First-principles data

Q: What does r2SCAN molecular dynamics give for the recoil ejection of Ga(OH) from the surface of GaN(0001) with a 75:25 OH/H2O termination of the top Ga atoms (COM kick to Ga(OH) along the outward normal, E_recoil = 11.01 eV, 3 Ga-N bonds to slab, group's Ga at depth 2.34 Å from topmost atom, A_cell = 1.05 nm², T = 0 K, one run)?
A: The kinetic energy of the Ga(OH) along the normal (at 151.3 fs) is 0.65 eV and the kinetic energy of the Ga(OH) along the normal (at 193.3 fs) is 0.61 eV.